[r2SCAN on HSE06 geometries] 2H-AlN, C–Hf complex (C_N–Hf_Al), charge +1, spin 1/2, about C3v symmetry, nucleus: Al with 4 N at 1.88 to 1.95 Å, 7.05 Å from the atom with the most spin: ²⁷Al quadrupolar coupling constant = 4.97 MHz, integrated spin magnetization in the atom's Voronoi volume = 0.001 electrons
[r2SCAN on HSE06 geometries] α-Al2O3 (space group R-3c, No. 167), Cl–O complex (Cl_O–O_i), charge 0, spin 1/2, about C1 symmetry, nucleus: Al with 7 O at 1.87 to 2.18 Å, 1.95 Å from the atom with the most spin (remark: this charge is never the stable one): ²⁷Al quadrupolar coupling constant = 2.75 MHz, integrated spin magnetization in the atom's Voronoi volume = -0.007 electrons